At the r2SCAN+rVV10 level, the reaction Sn(N2H4)* + N2H4(g) → Sn(N2H4)2* at a top Sn atom (originally bonded to 5 O and 1 F) on fluorine-terminated rutile SnO2(110) at 9.3 F nm⁻² (simulation cell with a 1.29 nm² cross-section parallel to the surface) (remark: not checked against measurements; a state may be metastable; sensitive to the slab's thickness) shows an energy change on ligand uptake of 0.18 eV.